DFT results

We ran r²SCAN on the largely disordered LaW/a-HfSiO4 interface (remark: a learned potential made the glass; this method failed its lab check) and found that its effective work function is 3.525 eV. We ran r²SCAN on the Hf3Mn/a-Al2O3 interface (remark: a learned potential made the glass; this method failed a lab check: effective work function on HfO₂) and found that its effective work function is 3.756 eV. We ran r²SCAN on the largely disordered BeW/a-ZrO2 interface, with 2 O/nm² at the interface (remark: a learned potential made the glass; this method failed its lab check) and found that its effective work function is 4.083 eV. We ran r²SCAN on the Ti3In/a-HfSiO4 interface (remark: a learned potential made the glass; this method failed a lab check: effective work function on HfO₂) and found that its effective work function is 4.021 eV. When the Ni3Cr/a-ZrO2 interface is calculated with r²SCAN (remark: a learned potential made the glass; this method failed a lab check: effective work function on HfO₂), the effective work function is 4.398 eV. We ran r²SCAN on largely disordered AgAl on amorphous Al2O3 with 4.5 O/nm² between them (remark: a learned potential made the glass; this method failed its lab check) and found that its effective work function is 4.060 eV. We ran r²SCAN on the Cu3Ca/a-SiO2 interface (remark: a learned potential made the glass) and found that its effective work function is 3.205 eV, its metal work function after separation from the dielectric is 2.568 eV and its work of adhesion Wad for rigid separation is 2.090 J/m2. When the Sb3Pb/a-SiO2 interface is calculated with r²SCAN (remark: a learned potential made the glass), the effective work function is 3.995 eV, the metal work function after separation from the dielectric is 4.008 eV and the work of adhesion Wad for rigid separation is 0.064 J/m2.